With r2SCAN+rVV10, we obtain for the reaction La-O-H* + SiH(NMe2)3 → La-O-SiH(NMe2)2* + HNMe2 (next cycle's ligand exchange; following O-H* + LaCp3 → O-La(C5H5)2* + CpH and then O-La(C5H5)2* + H2O → O-La(C5H5)(OH)* + CpH and then O-La(C5H5)(OH)* + H2O → O-La(OH)2* + CpH; the grafted La is bonded to two O and two OH of the surface) on α-cristobalite SiO2(101) surface with 4.9 single silanol groups/nm² (computational cell spanning 1.63 nm^2) (remark: the reference surface relaxed to a lower form; the starting fragment isn't quite the equation's) a post-reaction bond distance R(Si-O) of the newly formed bond of 1.68 Å.
Calculations on the reaction O-H* + SiMe3(NHSiMe3) → O-SiMe3* + SiMe3(NH2) (first ligand exchange) on hydroxylated monoclinic HfO2(-111), with 2.3 terminal OH and 2.3 bridging OH per nm² (1.31 nm² cell) with r2SCAN+rVV10 (remark: other bonds change too) yield a Si-O internuclear distance across the new bond in the optimized product structure of 1.66 Å.